Simulation summary

Compound, System, Theory, Remark, TS distance between the Si and O atoms that become bonded [Å], TS distance between the H and O atoms that become bonded [Å], TS distance between the H and Cl atoms that become bonded [Å], "R(O-H) in the transition-state geometry, shorter of the two bonds broken [Å]", "R(O-H) in the transition-state geometry, longer of the two bonds broken [Å]", Transition-state interatomic distance of the Si–Cl bond broken in the reaction [Å]
OH-terminated amorphous SiO2 (4.1 OH/nm²), "reaction O-SiCl3* + H2O → O-SiCl2(OH)* + HCl (co-reactant's ligand exchange; following O-H* + SiCl4 → O-SiCl3* + HCl; the grafted Si is bonded to one O of the surface), 1.45 nm² slab cell", r2SCAN+rVV10, one patch of a glass that a learned potential made, 1.68, 1.06, 1.78, 1.06, 1.42, 2.41